Hf substituting for Sc in MgScCrS4 in Imma (1 in 4) was studied in r²SCAN (remark: doubtful), where its substitution energy E_sub equals 1.13 eV.

V substituting for Hf in Hf3ZrC2 in R-3m (1 in 12) was studied in PET-OMat-S (machine-learned potential), where its substitution energy E_sub equals 0.88 eV.

Within HSE, a silver-for-magnesium substitution in rhombohedral BaMgCu2 in R-3m (site fraction 1/8) is found to have a substitution energy E_sub of -0.06 eV.

Within HSE, V substituting for Nb in TaNb2W4Mo in Pmmm (1 in 8) is found to have a substitution energy E_sub of 0.06 eV.